First-principles data

formula	space group	method	Cs 5p orbital occupancy per atom	normalized first moment of the occupied Cs 5p projected density of states about the VBM [eV]	K 3p orbital occupancy per atom	normalized first moment of the occupied K 3p projected density of states about the VBM [eV]	Zn 3d orbital occupancy per atom	normalized first moment of the occupied Zn 3d projected density of states about the VBM [eV]
CsK3Zn2H8	P-3m1	DFT (r2SCAN)	6.0	-7.94	6.0	-12.98	10	-4.89